First-principles data

1. gas-phase reaction RuCp(dmpd) → RuCp + dmpd, dmpd: 2,4-dimethylpentadienyl: PBE0-D3(BJ) shortest Ru-C distance to the leaving ligand in the reactant 2.146 Å, longest Ru-C distance to the leaving ligand in the reactant 2.172 Å, total Wiberg-Mayer bond order to the leaving ligand 2.10, Bader charge on the leaving ligand in the reactant -0.38 e, electronic dissociation energy to unrelaxed fragments 659 kJ/mol
2. the gas-phase reaction Ru(C5Me5)2 → Ru(C5Me5) + C5Me5: PBE0-D3(BJ) shortest Ru-C distance to the leaving ligand in the reactant 2.168 Å, longest Ru-C distance to the leaving ligand in the reactant 2.171 Å, total Wiberg-Mayer bond order to the leaving ligand 1.62, Bader charge on the leaving ligand in the reactant -0.29 e, electronic dissociation energy to unrelaxed fragments 636 kJ/mol
3. the gas-phase reaction Ru(EtCp)Me(CO)2 → RuMe(CO)2 + EtCp: PBE0-D3(BJ) shortest Ru-C distance to the leaving ligand in the reactant 2.248 Å, longest Ru-C distance to the leaving ligand in the reactant 2.300 Å, total Wiberg-Mayer bond order to the leaving ligand 1.11, Bader charge on the leaving ligand in the reactant -0.19 e, electronic dissociation energy to unrelaxed fragments 507 kJ/mol